DFT results

| compound | symmetry | system | method | remark | result | expt. |
|---|---|---|---|---|---|---|
| Sn$_{2}$HfGeN$_{4}$ | Cm | +3% axial strain along [010] at fixed cross-section | RS-DDH | - | calculated smallest direct gap 2.400 eV | - |
| AgAlS2 | R-3m | - | DFT (PBEsol) | - | calculated band gap 1.58 eV | AgAlS2 (chalcopyrite, I-42d): band gap 3.13 eV |
| Ba$_{4}$MgTe$_{5}$ | R$\bar{3}$m | - | PET-OMat-S (machine-learned potential) | without LO-TO splitting | top optical phonon 191 cm-1 | - |
| LiSrIrH6 | F-43m | - | SevenNet-l3i5 (machine-learned potential) | - | volume 11.0 Å³/atom | - |